Relaxed structures from a DFT study of an adlayer of EtCp on Rh(100)

They can include metastable forms and reference structures, such as a clean host or a free molecule. Learned potentials proposed many of the starting structures, and made any amorphous part.

A slab (C28H36Rh125), relaxed in rev-vdW-DF2 with the first 75 atoms held:
189
Lattice="13.4753 0 0 0 13.4753 0 0 0 27.5" pbc="T T F"
Rh 0 0 6
Rh 2.695 0 6
Rh 5.39 0 6
Rh 8.085 0 6
Rh 10.78 0 6
Rh 0 2.695 6
Rh 2.695 2.695 6
Rh 5.39 2.695 6
Rh 8.085 2.695 6
Rh 10.78 2.695 6
Rh 0 5.39 6
Rh 2.695 5.39 6
Rh 5.39 5.39 6
Rh 8.085 5.39 6
Rh 10.78 5.39 6
Rh 0 8.085 6
Rh 2.695 8.085 6
Rh 5.39 8.085 6
Rh 8.085 8.085 6
Rh 10.78 8.085 6
Rh 0 10.78 6
Rh 2.695 10.78 6
Rh 5.39 10.78 6
Rh 8.085 10.78 6
Rh 10.78 10.78 6
Rh 1.348 1.348 7.906
Rh 4.043 1.348 7.906
Rh 6.738 1.348 7.906
Rh 9.433 1.348 7.906
Rh 12.128 1.348 7.906
Rh 1.348 4.043 7.906
Rh 4.043 4.043 7.906
Rh 6.738 4.043 7.906
Rh 9.433 4.043 7.906
Rh 12.128 4.043 7.906
Rh 1.348 6.738 7.906
Rh 4.043 6.738 7.906
Rh 6.738 6.738 7.906
Rh 9.433 6.738 7.906
Rh 12.128 6.738 7.906
Rh 1.348 9.433 7.906
Rh 4.043 9.433 7.906
Rh 6.738 9.433 7.906
Rh 9.433 9.433 7.906
Rh 12.128 9.433 7.906
Rh 1.348 12.128 7.906
Rh 4.043 12.128 7.906
Rh 6.738 12.128 7.906
Rh 9.433 12.128 7.906
Rh 12.128 12.128 7.906
Rh 0 0 9.811
Rh 2.695 0 9.811
Rh 5.39 0 9.811
Rh 8.085 0 9.811
Rh 10.78 0 9.811
Rh 0 2.695 9.811
Rh 2.695 2.695 9.811
Rh 5.39 2.695 9.811
Rh 8.085 2.695 9.811
Rh 10.78 2.695 9.811
Rh 0 5.39 9.811
Rh 2.695 5.39 9.811
Rh 5.39 5.39 9.811
Rh 8.085 5.39 9.811
Rh 10.78 5.39 9.811
Rh 0 8.085 9.811
Rh 2.695 8.085 9.811
Rh 5.39 8.085 9.811
Rh 8.085 8.085 9.811
Rh 10.78 8.085 9.811
Rh 0 10.78 9.811
Rh 2.695 10.78 9.811
Rh 5.39 10.78 9.811
Rh 8.085 10.78 9.811
Rh 10.78 10.78 9.811
Rh 1.343 1.346 11.709
Rh 4.043 1.346 11.743
Rh 6.747 1.349 11.713
Rh 9.433 1.34 11.731
Rh 12.129 1.345 11.728
Rh 1.347 4.046 11.74
Rh 6.739 4.039 11.749
Rh 9.423 4.031 11.725
Rh 12.129 4.041 11.723
Rh 1.343 6.743 11.733
Rh 4.047 6.747 11.71
Rh 6.732 6.733 11.735
Rh 9.428 6.739 11.724
Rh 12.118 6.74 11.727
Rh 1.345 9.442 11.734
Rh 4.048 9.431 11.73
Rh 6.722 9.416 11.735
Rh 9.432 9.435 11.736
Rh 12.118 9.445 11.715
Rh 1.341 12.139 11.74
Rh 4.04 12.134 11.735
Rh 6.747 12.128 11.731
Rh 9.45 12.114 11.746
Rh 4.048 4.046 11.755
Rh 12.14 12.132 11.754
Rh 10.787 0.018 13.538
Rh 10.781 2.703 13.542
Rh 8.109 5.404 13.543
Rh 10.776 5.373 13.543
Rh 13.457 5.394 13.544
Rh 8.082 8.082 13.548
Rh 2.706 10.787 13.54
Rh 5.385 10.792 13.542
Rh 8.061 10.757 13.539
Rh 2.686 0.016 13.602
Rh 5.424 0.013 13.596
Rh 0.003 2.71 13.603
Rh 2.66 2.679 13.587
Rh 5.419 2.667 13.596
Rh 8.093 2.71 13.647
Rh 2.703 5.438 13.595
Rh 5.372 5.406 13.599
Rh 2.705 8.09 13.576
Rh 10.783 8.077 13.603
Rh 13.436 8.088 13.583
Rh 0.011 10.746 13.597
Rh 8.097 13.445 13.613
Rh 13.459 0.008 13.66
Rh 5.402 8.115 13.71
Rh 10.756 10.798 13.678
C 3.248 6.115 15.549
C 12.809 8.592 15.549
C 7.398 0.185 15.624
C 5.985 0.605 15.571
C 2.282 0.731 15.587
C 5.968 2.092 15.582
C 2.023 2.191 15.559
C 0.546 2.398 15.646
C 4.69 5.781 15.591
C 3.145 7.596 15.59
C 11.329 8.424 15.641
C 13.11 10.042 15.581
C 0.984 0.06 15.661
C 13.421 1.054 15.666
C 8.216 1.379 15.659
C 7.375 2.561 15.684
C 5.429 7.041 15.708
C 10.764 9.786 15.679
C 11.829 10.751 15.666
C 4.508 8.147 15.751
H 11.402 3.493 15.922
H 8.744 7.238 15.867
H 4.333 10.284 15.886
H 12.414 0.876 16.042
H 9.255 1.388 15.992
H 7.3 4.685 16.025
H 6.831 9.779 16.032
H 3.142 0.337 16.136
H 0.265 4.491 16.074
H 5.027 4.886 16.123
H 2.537 5.52 16.139
H 11.11 6.343 16.117
H 6.448 7.084 16.091
H 13.432 7.902 16.136
H 2.319 8.063 16.143
H 9.77 9.99 16.079
H 0.522 10.395 16.119
H 11.737 11.767 16.051
H 0.87 12.53 16.065
H 7.703 12.723 16.1
H 5.243 0.049 16.158
H 5.188 2.6 16.166
H 2.669 2.856 16.151
H 8.86 3.939 16.371
C 0.018 3.514 16.538
C 7.772 3.789 16.471
C 10.808 7.318 16.547
C 4.728 9.443 16.498
C 9.309 7.322 16.818
C 12.001 3.464 16.855
C 6.167 9.738 16.914
H 8.986 8.243 17.326
H 11.73 2.553 17.41
H 4.087 9.411 17.402
H 6.225 10.711 17.427
H 0.588 3.477 17.489
H 11.706 4.33 17.468
H 9.027 6.468 17.453
H 11.348 7.403 17.514
H 6.554 8.97 17.602
C 7.395 3.68 17.957
H 6.307 3.577 18.09
H 7.874 2.804 18.42
H 7.717 4.576 18.507

A slab (C35H45Rh125), relaxed in rev-vdW-DF2 with the first 75 atoms held:
205
Lattice="13.4753 0 0 0 13.4753 0 0 0 27.5" pbc="T T F"
Rh 0 0 6
Rh 2.695 0 6
Rh 5.39 0 6
Rh 8.085 0 6
Rh 10.78 0 6
Rh 0 2.695 6
Rh 2.695 2.695 6
Rh 5.39 2.695 6
Rh 8.085 2.695 6
Rh 10.78 2.695 6
Rh 0 5.39 6
Rh 2.695 5.39 6
Rh 5.39 5.39 6
Rh 8.085 5.39 6
Rh 10.78 5.39 6
Rh 0 8.085 6
Rh 2.695 8.085 6
Rh 5.39 8.085 6
Rh 8.085 8.085 6
Rh 10.78 8.085 6
Rh 0 10.78 6
Rh 2.695 10.78 6
Rh 5.39 10.78 6
Rh 8.085 10.78 6
Rh 10.78 10.78 6
Rh 1.348 1.348 7.906
Rh 4.043 1.348 7.906
Rh 6.738 1.348 7.906
Rh 9.433 1.348 7.906
Rh 12.128 1.348 7.906
Rh 1.348 4.043 7.906
Rh 4.043 4.043 7.906
Rh 6.738 4.043 7.906
Rh 9.433 4.043 7.906
Rh 12.128 4.043 7.906
Rh 1.348 6.738 7.906
Rh 4.043 6.738 7.906
Rh 6.738 6.738 7.906
Rh 9.433 6.738 7.906
Rh 12.128 6.738 7.906
Rh 1.348 9.433 7.906
Rh 4.043 9.433 7.906
Rh 6.738 9.433 7.906
Rh 9.433 9.433 7.906
Rh 12.128 9.433 7.906
Rh 1.348 12.128 7.906
Rh 4.043 12.128 7.906
Rh 6.738 12.128 7.906
Rh 9.433 12.128 7.906
Rh 12.128 12.128 7.906
Rh 0 0 9.811
Rh 2.695 0 9.811
Rh 5.39 0 9.811
Rh 8.085 0 9.811
Rh 10.78 0 9.811
Rh 0 2.695 9.811
Rh 2.695 2.695 9.811
Rh 5.39 2.695 9.811
Rh 8.085 2.695 9.811
Rh 10.78 2.695 9.811
Rh 0 5.39 9.811
Rh 2.695 5.39 9.811
Rh 5.39 5.39 9.811
Rh 8.085 5.39 9.811
Rh 10.78 5.39 9.811
Rh 0 8.085 9.811
Rh 2.695 8.085 9.811
Rh 5.39 8.085 9.811
Rh 8.085 8.085 9.811
Rh 10.78 8.085 9.811
Rh 0 10.78 9.811
Rh 2.695 10.78 9.811
Rh 5.39 10.78 9.811
Rh 8.085 10.78 9.811
Rh 10.78 10.78 9.811
Rh 1.341 1.344 11.742
Rh 6.742 1.341 11.708
Rh 9.429 1.347 11.739
Rh 12.131 1.343 11.733
Rh 4.029 1.362 11.738
Rh 1.352 4.035 11.708
Rh 4.039 4.042 11.739
Rh 6.741 4.038 11.733
Rh 9.426 4.039 11.742
Rh 12.115 4.057 11.737
Rh 1.351 6.733 11.733
Rh 4.036 6.734 11.742
Rh 9.437 6.731 11.708
Rh 12.124 6.737 11.739
Rh 6.724 6.752 11.737
Rh 1.334 9.447 11.737
Rh 4.047 9.426 11.708
Rh 6.734 9.432 11.739
Rh 9.436 9.428 11.733
Rh 12.121 9.429 11.742
Rh 1.343 12.128 11.739
Rh 4.046 12.124 11.733
Rh 6.731 12.124 11.742
Rh 9.419 12.142 11.737
Rh 12.133 12.121 11.708
Rh 10.788 2.691 13.54
Rh 5.398 5.386 13.54
Rh 0.008 8.081 13.54
Rh 8.093 10.776 13.54
Rh 2.703 13.471 13.54
Rh 5.389 0.03 13.586
Rh 13.474 0.003 13.618
Rh 5.414 2.684 13.585
Rh 8.084 2.698 13.618
Rh 13.474 2.725 13.586
Rh 0.024 5.38 13.585
Rh 2.693 5.393 13.617
Rh 8.084 5.42 13.586
Rh 10.761 5.365 13.649
Rh 2.694 8.115 13.585
Rh 5.372 8.06 13.65
Rh 8.109 8.075 13.585
Rh 10.779 8.088 13.618
Rh 2.719 10.77 13.585
Rh 5.388 10.783 13.617
Rh 10.779 10.81 13.586
Rh 13.457 10.755 13.649
Rh 8.067 13.45 13.649
Rh 10.804 13.465 13.585
Rh 2.677 2.67 13.65
C 5.898 0.588 15.569
C 8.138 1.327 15.643
C 5.899 2.074 15.563
C 7.304 2.509 15.614
C 0.507 3.284 15.569
C 2.748 4.021 15.644
C 0.509 4.77 15.562
C 1.915 5.204 15.614
C 8.594 5.979 15.569
C 10.834 6.72 15.643
C 8.594 7.465 15.562
C 9.999 7.901 15.614
C 3.203 8.674 15.569
C 5.443 9.412 15.644
C 3.204 10.159 15.562
C 4.61 10.594 15.614
C 11.288 11.37 15.569
C 0.053 12.109 15.643
C 11.289 12.856 15.562
C 12.695 13.291 15.614
C 7.309 0.133 15.668
C 1.918 2.827 15.669
C 10.005 5.524 15.667
C 4.614 8.218 15.669
C 12.7 10.914 15.668
H 9.167 1.34 16.002
H 3.776 4.033 16.002
H 11.862 6.732 16.001
H 6.472 9.424 16.002
H 1.082 12.121 16.001
H 1.78 0.731 16.099
H 12.979 0.745 16.108
H 7.589 3.438 16.108
H 9.861 3.43 16.106
H 2.201 6.133 16.108
H 4.48 6.12 16.097
H 10.284 8.83 16.108
H 12.56 8.819 16.102
H 4.895 11.523 16.108
H 7.17 11.512 16.101
H 5.128 0.075 16.162
H 5.157 2.607 16.169
H 13.212 2.772 16.162
H 13.243 5.304 16.169
H 7.824 5.466 16.162
H 7.852 7.997 16.169
H 2.433 8.161 16.161
H 2.463 10.693 16.169
H 10.519 10.857 16.162
H 10.548 13.388 16.169
H 3.37 1.424 16.388
H 11.457 4.115 16.378
H 6.068 6.816 16.389
H 0.677 9.508 16.382
H 8.762 12.202 16.382
C 2.294 1.621 16.499
C 10.383 4.319 16.498
C 4.991 7.012 16.499
C 13.077 9.709 16.498
C 7.687 12.402 16.498
C 1.958 1.806 17.988
C 10.061 4.51 17.989
C 4.653 7.193 17.987
C 12.749 9.896 17.988
C 7.358 12.588 17.988
H 0.88 1.964 18.141
H 3.574 7.346 18.139
H 11.672 10.059 18.146
H 6.281 12.75 18.145
H 8.986 4.678 18.151
H 2.488 2.677 18.405
H 10.602 5.377 18.399
H 5.178 8.066 18.405
H 13.285 10.764 18.402
H 7.893 13.457 18.402
H 2.255 0.917 18.566
H 10.355 3.62 18.567
H 4.953 6.306 18.564
H 13.044 9.006 18.565
H 7.654 11.698 18.564

A slab (C42H54Rh125), relaxed in rev-vdW-DF2 with the first 75 atoms held:
221
Lattice="13.4753 0 0 0 13.4753 0 0 0 27.5" pbc="T T F"
Rh 0 0 6
Rh 2.695 0 6
Rh 5.39 0 6
Rh 8.085 0 6
Rh 10.78 0 6
Rh 0 2.695 6
Rh 2.695 2.695 6
Rh 5.39 2.695 6
Rh 8.085 2.695 6
Rh 10.78 2.695 6
Rh 0 5.39 6
Rh 2.695 5.39 6
Rh 5.39 5.39 6
Rh 8.085 5.39 6
Rh 10.78 5.39 6
Rh 0 8.085 6
Rh 2.695 8.085 6
Rh 5.39 8.085 6
Rh 8.085 8.085 6
Rh 10.78 8.085 6
Rh 0 10.78 6
Rh 2.695 10.78 6
Rh 5.39 10.78 6
Rh 8.085 10.78 6
Rh 10.78 10.78 6
Rh 1.348 1.348 7.906
Rh 4.043 1.348 7.906
Rh 6.738 1.348 7.906
Rh 9.433 1.348 7.906
Rh 12.128 1.348 7.906
Rh 1.348 4.043 7.906
Rh 4.043 4.043 7.906
Rh 6.738 4.043 7.906
Rh 9.433 4.043 7.906
Rh 12.128 4.043 7.906
Rh 1.348 6.738 7.906
Rh 4.043 6.738 7.906
Rh 6.738 6.738 7.906
Rh 9.433 6.738 7.906
Rh 12.128 6.738 7.906
Rh 1.348 9.433 7.906
Rh 4.043 9.433 7.906
Rh 6.738 9.433 7.906
Rh 9.433 9.433 7.906
Rh 12.128 9.433 7.906
Rh 1.348 12.128 7.906
Rh 4.043 12.128 7.906
Rh 6.738 12.128 7.906
Rh 9.433 12.128 7.906
Rh 12.128 12.128 7.906
Rh 0 0 9.811
Rh 2.695 0 9.811
Rh 5.39 0 9.811
Rh 8.085 0 9.811
Rh 10.78 0 9.811
Rh 0 2.695 9.811
Rh 2.695 2.695 9.811
Rh 5.39 2.695 9.811
Rh 8.085 2.695 9.811
Rh 10.78 2.695 9.811
Rh 0 5.39 9.811
Rh 2.695 5.39 9.811
Rh 5.39 5.39 9.811
Rh 8.085 5.39 9.811
Rh 10.78 5.39 9.811
Rh 0 8.085 9.811
Rh 2.695 8.085 9.811
Rh 5.39 8.085 9.811
Rh 8.085 8.085 9.811
Rh 10.78 8.085 9.811
Rh 0 10.78 9.811
Rh 2.695 10.78 9.811
Rh 5.39 10.78 9.811
Rh 8.085 10.78 9.811
Rh 10.78 10.78 9.811
Rh 4.046 1.335 11.734
Rh 6.716 1.322 11.744
Rh 9.406 1.338 11.719
Rh 1.325 1.37 11.724
Rh 12.103 1.372 11.694
Rh 4.018 4.032 11.726
Rh 6.728 4.007 11.722
Rh 9.442 4.013 11.737
Rh 1.343 4.074 11.734
Rh 12.109 4.073 11.736
Rh 6.75 6.734 11.707
Rh 9.456 6.712 11.693
Rh 4.017 6.779 11.72
Rh 12.151 6.752 11.734
Rh 1.383 9.43 11.741
Rh 6.759 9.434 11.749
Rh 9.441 9.435 11.709
Rh 12.164 9.442 11.73
Rh 1.359 12.149 11.743
Rh 6.719 12.104 11.737
Rh 9.41 12.111 11.726
Rh 12.134 12.131 11.713
Rh 1.373 6.78 11.761
Rh 4.061 9.446 11.774
Rh 4.049 12.127 11.765
Rh 10.764 0.005 13.538
Rh 8.035 2.665 13.54
Rh 0.027 5.419 13.543
Rh 5.408 5.392 13.465
Rh 8.149 8.012 13.542
Rh 10.796 10.776 13.508
Rh 2.647 0.021 13.615
Rh 13.39 0.079 13.577
Rh 2.654 2.724 13.562
Rh 13.41 2.728 13.575
Rh 2.712 5.412 13.595
Rh 8.102 5.355 13.558
Rh 5.418 8.055 13.587
Rh 10.79 8.074 13.556
Rh 0.021 8.157 13.616
Rh 2.699 10.767 13.575
Rh 13.437 10.849 13.645
Rh 8.049 13.438 13.576
Rh 5.348 0.037 13.701
Rh 5.322 2.706 13.678
Rh 10.69 2.689 13.684
Rh 10.839 5.389 13.673
Rh 8.212 10.64 13.749
Rh 5.446 10.714 13.686
Rh 2.702 8.066 14.119
C 5.305 5.884 15.445
C 7.075 12.826 15.414
C 11.193 0.479 15.54
C 12.664 0.678 15.502
C 12.898 2.149 15.549
C 3.891 5.519 15.461
C 8.502 6.002 15.534
C 8.831 7.433 15.467
C 10.305 7.558 15.545
C 5.889 11.911 15.494
C 8.246 11.956 15.512
C 3.387 0.189 15.616
C 4.688 0.863 15.575
C 2.383 1.195 15.611
C 3 2.507 15.606
C 9.753 5.281 15.64
C 5.388 7.341 15.585
C 0.256 9.051 15.56
C 2.181 10.476 15.582
C 0.973 11.283 15.624
C 10.552 1.788 15.707
C 4.487 2.324 15.661
C 11.591 2.773 15.672
C 10.862 6.197 15.701
C 1.733 9.071 15.696
C 13.278 10.446 15.707
C 6.374 10.566 15.685
H 3.624 4.57 15.895
H 6.035 5.227 15.911
C 3.108 6.687 15.861
C 4.039 7.815 15.872
C 7.827 10.61 15.86
H 0.994 12.324 15.922
H 9.201 12.328 15.87
H 7.077 0.262 16.015
H 1.375 1.027 15.954
H 9.758 4.279 16.044
H 8.213 8.127 16.022
H 11.149 10.445 16.021
H 0.245 2.568 16.141
H 8.612 2.707 16.101
H 2.477 3.311 16.132
H 11.497 3.749 16.118
H 7.658 5.671 16.14
H 6.245 7.798 16.085
H 10.751 8.376 16.122
H 5.005 12.172 16.062
H 3.24 12.698 16.095
H 10.792 13.12 16.124
H 13.238 0.053 16.197
H 13.183 8.322 16.161
H 5.78 9.824 16.222
H 3.072 10.778 16.15
H 5.436 0.522 16.285
H 12.626 5.045 16.262
H 12.825 6.755 16.261
H 8.711 0.978 16.369
C 9.271 1.911 16.496
C 12.105 5.977 16.524
H 3.926 8.714 16.476
C 12.07 10.795 16.531
H 1.585 5.38 16.569
H 2.063 8.607 16.625
H 11.994 11.884 16.598
H 6.337 2.635 16.718
C 5.272 2.901 16.844
H 5.228 3.992 16.888
C 2.048 6.33 16.892
H 1.225 7.047 16.963
H 9.47 9.706 16.992
C 8.424 10.012 17.127
H 7.861 9.116 17.43
C 9.535 2.131 17.993
C 11.812 6.01 18.031
H 12.163 9.131 17.969
C 12.159 10.231 17.958
H 8.971 11.894 18.125
C 4.757 2.369 18.194
H 10.046 3.087 18.178
H 4.824 1.273 18.262
H 11.17 5.167 18.33
H 3.501 5.43 18.267
C 2.677 6.161 18.284
H 11.289 6.938 18.312
C 8.33 11.016 18.29
H 10.172 1.329 18.399
H 3.703 2.648 18.35
H 13.084 10.573 18.449
H 7.296 11.375 18.415
H 8.59 2.135 18.559
H 12.743 5.952 18.615
H 3.086 7.115 18.649
H 11.307 10.571 18.566
H 5.343 2.795 19.023
H 1.928 5.811 19.011
H 8.641 10.54 19.232

A slab (C42H54Rh125), relaxed in rev-vdW-DF2 with the first 75 atoms held:
221
Lattice="13.4753 0 0 0 13.4753 0 0 0 27.5" pbc="T T F"
Rh 0 0 6
Rh 2.695 0 6
Rh 5.39 0 6
Rh 8.085 0 6
Rh 10.78 0 6
Rh 0 2.695 6
Rh 2.695 2.695 6
Rh 5.39 2.695 6
Rh 8.085 2.695 6
Rh 10.78 2.695 6
Rh 0 5.39 6
Rh 2.695 5.39 6
Rh 5.39 5.39 6
Rh 8.085 5.39 6
Rh 10.78 5.39 6
Rh 0 8.085 6
Rh 2.695 8.085 6
Rh 5.39 8.085 6
Rh 8.085 8.085 6
Rh 10.78 8.085 6
Rh 0 10.78 6
Rh 2.695 10.78 6
Rh 5.39 10.78 6
Rh 8.085 10.78 6
Rh 10.78 10.78 6
Rh 1.348 1.348 7.906
Rh 4.043 1.348 7.906
Rh 6.738 1.348 7.906
Rh 9.433 1.348 7.906
Rh 12.128 1.348 7.906
Rh 1.348 4.043 7.906
Rh 4.043 4.043 7.906
Rh 6.738 4.043 7.906
Rh 9.433 4.043 7.906
Rh 12.128 4.043 7.906
Rh 1.348 6.738 7.906
Rh 4.043 6.738 7.906
Rh 6.738 6.738 7.906
Rh 9.433 6.738 7.906
Rh 12.128 6.738 7.906
Rh 1.348 9.433 7.906
Rh 4.043 9.433 7.906
Rh 6.738 9.433 7.906
Rh 9.433 9.433 7.906
Rh 12.128 9.433 7.906
Rh 1.348 12.128 7.906
Rh 4.043 12.128 7.906
Rh 6.738 12.128 7.906
Rh 9.433 12.128 7.906
Rh 12.128 12.128 7.906
Rh 0 0 9.811
Rh 2.695 0 9.811
Rh 5.39 0 9.811
Rh 8.085 0 9.811
Rh 10.78 0 9.811
Rh 0 2.695 9.811
Rh 2.695 2.695 9.811
Rh 5.39 2.695 9.811
Rh 8.085 2.695 9.811
Rh 10.78 2.695 9.811
Rh 0 5.39 9.811
Rh 2.695 5.39 9.811
Rh 5.39 5.39 9.811
Rh 8.085 5.39 9.811
Rh 10.78 5.39 9.811
Rh 0 8.085 9.811
Rh 2.695 8.085 9.811
Rh 5.39 8.085 9.811
Rh 8.085 8.085 9.811
Rh 10.78 8.085 9.811
Rh 0 10.78 9.811
Rh 2.695 10.78 9.811
Rh 5.39 10.78 9.811
Rh 8.085 10.78 9.811
Rh 10.78 10.78 9.811
Rh 9.433 1.337 11.705
Rh 12.133 1.321 11.736
Rh 1.348 1.35 11.732
Rh 4.039 1.352 11.712
Rh 6.748 1.353 11.721
Rh 1.354 4.039 11.726
Rh 12.137 4.023 11.712
Rh 4.042 4.05 11.697
Rh 6.743 4.064 11.722
Rh 9.44 4.058 11.716
Rh 1.348 6.747 11.75
Rh 4.047 6.742 11.742
Rh 12.124 6.748 11.734
Rh 4.03 9.445 11.701
Rh 6.737 9.432 11.733
Rh 9.446 9.399 11.733
Rh 1.341 12.113 11.745
Rh 4.033 12.133 11.717
Rh 9.434 12.138 11.728
Rh 12.116 12.121 11.747
Rh 6.745 12.154 11.729
Rh 6.757 6.773 11.774
Rh 9.447 6.768 11.77
Rh 1.331 9.423 11.752
Rh 12.122 9.397 11.764
Rh 2.705 0.011 13.514
Rh 5.382 0.011 13.528
Rh 5.382 2.703 13.541
Rh 13.474 2.656 13.533
Rh 8.098 5.399 13.547
Rh 10.811 5.36 13.548
Rh 8.083 10.804 13.505
Rh 13.453 10.756 13.548
Rh 8.093 2.725 13.555
Rh 10.753 2.69 13.564
Rh 0.046 5.332 13.605
Rh 2.747 5.388 13.579
Rh 5.411 5.356 13.609
Rh 2.704 8.13 13.581
Rh 5.342 8.14 13.598
Rh 5.367 10.796 13.561
Rh 10.746 10.751 13.579
Rh 13.466 13.448 13.643
Rh 10.78 13.47 13.607
Rh 8.044 0.044 13.675
Rh 2.694 2.678 13.651
Rh 13.46 8.03 13.681
Rh 8.069 8.091 13.722
Rh 2.663 10.834 13.703
Rh 10.828 8.023 13.968
H 1.398 12.843 15.397
C 10.525 1.017 15.537
C 10.053 2.399 15.541
C 4.995 3.175 15.546
C 11.48 5.421 15.525
C 4.679 8.818 15.518
C 9.907 10.529 15.519
C 8.432 10.62 15.523
C 9.363 0.157 15.603
C 8.572 2.371 15.572
C 3.622 2.667 15.645
C 2.727 3.791 15.638
C 4.943 4.659 15.582
C 12.835 4.867 15.596
C 3.508 5.027 15.554
C 0.292 5.958 15.648
C 11.61 6.887 15.642
C 3.203 8.675 15.561
C 7.922 9.258 15.626
C 4.968 10.276 15.572
C 8.153 0.951 15.674
C 13.056 7.248 15.684
C 10.251 9.119 15.722
C 2.639 10.029 15.719
C 0.426 13.249 15.748
C 8.998 8.336 15.82
C 3.705 10.983 15.776
H 13.033 3.841 15.923
H 11.473 0.753 16
H 1.717 3.768 16.038
H 1.304 5.879 16.035
H 6.942 9.041 16.03
H 10.524 11.269 16.042
H 7.901 11.432 16.023
H 3.38 1.695 16.079
H 1.039 1.907 16.144
H 5.798 2.692 16.106
H 8.035 3.147 16.131
H 10.6 3.138 16.13
H 10.672 4.944 16.09
H 3.209 5.919 16.113
H 2.784 7.844 16.14
H 5.846 10.647 16.108
H 9.417 12.662 16.075
H 4.35 13.001 16.106
H 6.048 0.86 16.154
H 5.259 8.14 16.158
H 1.658 10.227 16.152
H 12.906 11.311 16.345
H 6.876 4.994 16.434
H 11.056 8.978 16.438
C 0.442 1.055 16.451
H 9.295 6.271 16.486
H 5.818 6.406 16.471
H 11.039 7.249 16.49
H 6.94 12.886 16.543
C 7.01 0.509 16.56
C 5.836 5.316 16.611
H 7.677 6.91 16.614
C 3.689 12.255 16.583
C 13.08 12.364 16.572
H 2.683 12.688 16.619
C 8.73 7.175 16.747
H 1.079 8.407 16.697
H 12.982 9.182 16.671
C 0.008 8.209 16.785
C 13.127 0.947 17.571
C 12.603 13.07 17.658
C 7.188 0.979 18.012
C 4.14 11.991 18.03
H 7.209 2.077 18.082
C 5.421 4.984 18.054
H 11.266 10.576 18.059
H 5.176 11.624 18.081
H 5.431 3.899 18.235
C 8.958 7.555 18.218
C 13.232 7.642 18.193
H 12.928 1.734 18.301
H 4.404 5.349 18.267
H 0.291 6.689 18.331
H 8.134 0.601 18.431
H 12.165 7.454 18.383
H 10.004 7.831 18.418
H 8.331 8.416 18.5
H 3.491 11.24 18.506
H 6.364 0.614 18.644
H 4.075 12.916 18.623
H 10.663 12.978 18.55
H 6.107 5.456 18.774
C 11.688 12.605 18.752
H 8.7 6.713 18.88
H 0.114 8.345 18.96
C 11.644 11.091 18.954
H 12.649 10.697 19.166
H 11.989 13.094 19.695
H 10.985 10.822 19.792
